First-principles data

Q: What does DFT (PBEsol) give for iron bismuth fluoride (FeBi$_2$F$_8$) (C2/m)?
A: The largest spin moment on one atom is 3.427 μB.

Task: estimate the DFT (PBEsol) result for Ga$_4$InP$_4$Sb (Imm2).
Answer: elastic Debye temperature 343.1 K